Calculated properties

formula & case & method & remark & NQCC C_Q for ¹⁷O [MHz] \\
\hline
InGaZnO$_4$ in a low-density amorphous state at 4.75 g/cm³ & O atom (bonded to 3 Zn at 1.85 to 1.91 Å), melt-quench model no. 7, without defects & LAK on r²SCAN geometries & such values missed their lab check; a learned potential made the glass & 3.85 \\